First-principles data

tetragonal TiO2 in P4_2/nmc, No. 137 | PBEsol0 | theoretical energy band gap 4.72 eV; vs experiment: TiO2 (phase not stated): band gap 3.0 eV (298 K)
hexagonal HfSrLi2Ge2 in P-62m, No. 189, -3.6% uniaxial strain along [11-20], other dimensions held | PET-MAD-S 1.6+D3(BJ) (machine-learned potential) | strain energy Es 8.536 meV atom⁻¹ | uniaxial normal stress (compression negative) -3.937 GPa
triclinic SnSiGeO6 in P1, No. 1, +1.6% biaxial strain in the (010) plane | MACE-MPA-0 (machine-learned potential) | average volume per atom 15.6 A^3/atom
tetragonal Zr2CaPbO6 in P4/mmm, No. 123 | DFT (LDA) | average volume per atom 13.6 A^3/atom
orthorhombic Ti3CN2 in Fmmm, No. 69 | PET-OMat-S (machine-learned potential) | average volume per atom 9.8 A^3/atom
trigonal ordered Ga0.625Al0.375Sb0.375As0.625 in P3m1, No. 156 | PET-OMAD-S (machine-learned potential) | lowest ω_opt(Γ) (< 0 if imaginary) 25.16 1/cm
ZrPdSe4 in P2/m, +1.2% uniaxial strain along [001] | r2SCAN+rVV10 | electronic density of states near the Fermi level (within about 0.2 eV) 0.206 states/eV per atom
hexagonal BN in P-6m2, No. 187 | optB88-vdW | heat of formation 0.96 eV atom⁻¹; vs experiment: BN (phase not stated): formation enthalpy -60.7 kcal/mol (powder, 298 K, combustion calorimetry)